a Si vacancy near the interface of HfO2/SiO2 on Si(001), 4.4 Å into the Si from interface 1, the upper (001) face of Si against SiO2, at a site bonded to 4 Si by HSE06 (remark: one site in one model; a nearby site is lower; a lower state of another sort isn't counted; a broken-symmetry spin state; this method missed its lab check) => vertical trap level ET − EV(Si) for charge 0 → -1 0.91 eV, E_rel (q: 0 → -1, after the vertical transition) 0.31 eV, vertical trap level ET − EV(Si) for charge -1 → 0 0.33 eV, E_rel (q: -1 → 0, after the vertical transition) 0.27 eV, ΔQ (0/-1) 2.7 amu^½ Å
Hf_Si near the HfO2/Si(001) interface, 2.7 Å into the Si from interface 2, the lower (001) face of Si against HfO2, at a site bonded to 4 Si by HSE06 (remark: one site in one model; one charge is only metastable; not converged with the cell's size; includes rebonding) => vertical trap level ET − EV(Si) for charge -1 → 0 1.15 eV, E_rel (q: -1 → 0, after the vertical transition) 0.19 eV, ΔQ (0/-1) 12.6 amu^½ Å